Simulation summary

B2GP-PLYP-D3(BJ)//ωB97X-D3(BJ) predicts that the gas-phase dissociative ionization e⁻ + WCl5(thf) → WCl4(thf)⁺ + Cl + 2 e⁻ (thf: tetrahydrofuran) (remark: not checked against measurements) has a 0 K thermochemical threshold energy of 10.02 eV.

B2GP-PLYP-D3(BJ)//ωB97X-D3(BJ) predicts that the gas-phase dissociative electron attachment e⁻ + NbCl4(NEtMe) → NbCl4⁻ + NEtMe (remark: not checked against measurements) has a 0 K thermochemical threshold energy of 0.27 eV.